Computed values

crystal	symmetry	system	method	result
WZrC2	No. 166	hydrogen at an interstitial site (H_i)	r2SCAN	change in total magnetization of the cell upon insertion of one H atom 0.00 Bohr magnetons
MoBa2O5	No. 33	-	r²SCAN+U	total (electronic + ionic) dielectric constant 22.3
Sn3Zn2Sb2O13	No. 2	(0 0 1) surface plane	r2SCAN	surface energy 1.19 J m-2
Cr5O12	No. 60	-	r²SCAN+U	density 3.71 g/cm³; energy above the convex hull of competing phases 15 meV per atom
Y4GaThS4	I4/m	-	PBEsol	bulk modulus B0 95 GPa
Co16MoO37Te7	No. 1	-	r²SCAN+U+rVV10	layer exfoliation energy 18.2 meV/Å²
Pd12CdCu3S7	No. 160	-	r2SCAN	density 8.31 g/cm³; energy above the convex hull of competing phases 31 meV per atom; cohesion energy 3.93 eV atom⁻¹; DOS(EF) 0.39 per eV per atom
GaZn4Ir8Si3	No. 123	-	r2SCAN	bulk modulus B0 239 GPa